## C4H6O3S2 (P21/c)
r²SCAN+rVV10 shifted to the HSE06 gap results
refractive index at long wavelengths: 1.77
electronic permittivity: 3.15
refractive index at 589 nm: 1.82
birefringence at long wavelengths: 0.245
birefringence at 589 nm: 0.285
Abbe number: 23